trigonal ordered Hf<sub>0.5</sub>Zr<sub>0.5</sub>SeTe [No. 164], +1% biaxial strain in the (0001) plane, other dimensions held
functional: r²SCAN+D3(BJ)
frequency of the lowest Γ-point optical mode (negative values denote imaginary frequencies): 20.50 cm⁻¹

cubic Cu<sub>3</sub>W [No. 221], on the lattice of WRu3
functional: AM05
frequency of the lowest Γ-point optical mode (negative values denote imaginary frequencies): 81.61 cm⁻¹